Calculated properties

formula	space group	case	theory	remark	surface energy per unit area [J m-2]
InAuPdSn(11-20) surface	P3m1, trigonal	film 8.4 angstroms in thickness	DFT (PBEsol)	-	1.0
AgAl₅(100) surface	C2/m, monoclinic	film 21.2 angstroms in thickness	r2SCAN meta-GGA	doubtful: it includes the strain energy of another functional's geometry	1.0
HfPtBi	I4mm	(110) surface, 9.7 Å film	DFT (PBE)	-	0.9
In₂Al₃P₅(100) surface	Imm2, orthorhombic	film 6.0 angstroms in thickness	DFT (PBEsol)	-	0.9